Simulation summary

At the optB88-vdW//r2SCAN+rVV10 level, the reaction MoCl5 → MoCl4* + Cl* at a full inhibitor layer of phenylphosphonic acid (bound by PhPO3H2 → PC6H6O3* + ½ H2; 2.0 per nm²) on W (110), bare (1.48 nm² cell) (remark: not checked against measurements; from a constrained structure, not a true saddle) shows an ETS − E(separated reactants) of 0.43 eV and a change in transition-state energy on inhibition, inhibited minus uninhibited, most favourable site on each surface of 6.43 eV.